DFT results

PET-OMAD-S+D3(BJ) (machine-learned potential) gives BiGaSe3 (R3m) (remark: without LO-TO splitting) a highest-frequency Γ mode without LO–TO splitting of 214 cm-1.
PBEsol predicts that Zr3CN (R32) (remark: without LO-TO splitting) has a highest-frequency Γ mode without LO–TO splitting of 574 cm-1.